Calculations on CsV2S2F in P4/mmm with a test of r²SCAN's magnetic order (no splitting calculated) yield a mean altermagnetic splitting in HSE06 of 0.000 eV.
Calculations on YCuGa in P63/mmc with r²SCAN yield a bulk modulus of 88 GPa.
With r²SCAN+rVV10, we obtain for Mn7Zr2S11 in C2/m (remark: the magnetic order is undecided) a magnetic moment of 0.2 μB/atom.
With r²SCAN+rVV10, we obtain for Tl2HgTiTe4 in I-42m a formation energy of -0.5 eV/atom.